Simulation summary

r²SCAN predicts that a gallium-on-arsenic antisite defect paired with nitrogen at the arsenic position (Ga(As)–N(As)) in GaAs (net charge -2 e) (remark: such values missed their lab check, which had only other elements; one k-point can split like atoms by about 0.3 eV) has an initial-state Ga 2p binding-energy shift from the perfect crystal (one atom 1.1 Å from the defect's centre) of -0.71 eV, an initial-state Ga 2p binding-energy shift from the perfect crystal (one atom 2.0 Å from the defect's centre) of -2.41 eV, an initial-state Ga 2p binding-energy shift from the perfect crystal (mean over 2 atoms 2.8 Å from the defect's centre) of 0.03 eV, an initial-state Ga 2p binding-energy shift from the perfect crystal (mean over 2 atoms 3.2 Å from the defect's centre) of -1.25 eV, an initial-state Ga 2p binding-energy shift from the perfect crystal (one atom 3.8 Å from the defect's centre) of 0.00 eV and an initial-state Ga 2p binding-energy shift from the perfect crystal (one atom 4.2 Å from the defect's centre) of -1.10 eV.

r²SCAN predicts that silicon at the antimony position paired with an antimony monovacancy (Si(Sb)–V(Sb)) in GaSb (net charge 0 e) (remark: such values missed their lab check, which had only other elements; one k-point can split like atoms by about 0.3 eV) has an initial-state Ga 2p binding-energy shift from the perfect crystal (one atom 1.8 Å from the defect's centre) of 0.31 eV, an initial-state Ga 2p binding-energy shift from the perfect crystal (one atom 3.2 Å from the defect's centre, the lower in value of 2 sorts there) of -0.29 eV, an initial-state Ga 2p binding-energy shift from the perfect crystal (one atom 3.2 Å from the defect's centre, the higher in value of 2 sorts there) of 0.36 eV, an initial-state Ga 2p binding-energy shift from the perfect crystal (one atom 3.3 Å from the defect's centre) of -0.20 eV, an initial-state Sb 3d binding-energy shift from the perfect crystal (one atom 3.5 Å from the defect's centre) of -0.02 eV and an initial-state Ga 2p binding-energy shift from the perfect crystal (one atom 3.8 Å from the defect's centre) of 0.57 eV.

r²SCAN predicts that platinum at the gallium position (Pt(Ga)) in beta-Ga2O3 (charge state -1, at the Ga site coordinated by 6 O at 1.94–2.07 Å) (remark: such values missed their lab check, which had only other elements) has an initial-state Ga 2p binding-energy shift from the perfect crystal (one atom 3.4 Å from the defect's centre, the higher in value of 2 sorts there) of -0.26 eV and an initial-state Ga 2p binding-energy shift from the perfect crystal (one atom 3.5 Å from the defect's centre) of -0.49 eV.

r²SCAN gives B on Ga's site next to Sn on Ga's site in wurtzite GaN (P63mc) (charge +1) (remark: such values missed their lab check, which had only other elements) an initial-state Ga 2p binding-energy shift from the perfect crystal (one atom 2.7 Å from the defect's centre) of 0.54 eV, an initial-state Ga 2p binding-energy shift from the perfect crystal (mean over 2 atoms 3.5 Å from the defect's centre) of 0.37 eV, an initial-state Ga 2p binding-energy shift from the perfect crystal (mean over 4 atoms 4.1 Å from the defect's centre) of 0.35 eV and an initial-state Ga 2p binding-energy shift from the perfect crystal (one atom 4.6 Å from the defect's centre) of 0.33 eV.